DD-PBE0 on HSE06 geometries predicts that Ga substituting for Al next to Zr substituting for Al in aluminum nitride (AlN) (charge 0, spin 1/2, about Cs symmetry, nucleus: Al with 4 N at 1.85 to 1.90 Å, 3.25 Å from the atom with the most spin, mean of 2 alike) has a quadrupole coupling eQVzz/h of ²⁷Al of 2.37 MHz and a net spin on the atom (in its Voronoi cell) of 0.009 electrons.